Cd12Se9Te2S (Cm, No. 8)
functional: SCAN
energy of mixing from Cd4Se3Te and Cd4Se3S in the Cm structure: -2.201 meV/atom